When the reaction Sr* + 2 F* + 2 CH4(g) → Sr vacancy + Sr(CH3)2(g) + 2 HF(g) at a top Sr atom (originally bonded to 7 F) on SrF2(111) (1.29 nm² cell) is calculated with ωB97M-V//r2SCAN+rVV10 (remark: r2SCAN+rVV10 missed its lab check on which materials etch), the overall energy of reaction per atom etched is 12.38 eV.

When the reaction Hf* + 4 F* + Hacac(g) → Hf vacancy + HfF3(acac)(g) + HF(g) at a top Hf atom (originally bonded to already come out onto the surface, 6.3 Å from its site, and has 6 F) on fluorinated m-HfO2(-111) with 18.3 F/nm² (reconstructed surface, 1.31 nm² cell) is calculated with RPBE//r2SCAN+rVV10 (remark: r2SCAN+rVV10 missed its lab check on which materials etch; the surface has many rebuilt forms, and lower ones may exist; the surface is metastable, as it has a lower form), the overall energy of reaction per atom etched is 1.09 eV.

We ran rev-vdW-DF2//r2SCAN+rVV10 on the reaction Al* + 3 F* + PMe3(g) → Al vacancy + AlF3(PMe3)(g) at a top Al atom (originally bonded to 5 F) on alpha-AlF3(11-20) (surface area of 1.39 nm² per cell) (remark: not checked against measurements) and found that its overall energy of reaction per atom etched is 2.02 eV.

We ran RPBE//r2SCAN+rVV10 on the reaction La* + 3 F* + 2 HCl(g) → La vacancy + LaFCl2(g) + 2 HF(g) at a top La atom (originally bonded to 9 F) on LaF3 (0001) surface (surface area of 1.33 nm² per cell) (remark: r2SCAN+rVV10 missed its lab check on which materials etch) and found that its overall energy of reaction per atom etched is 3.21 eV.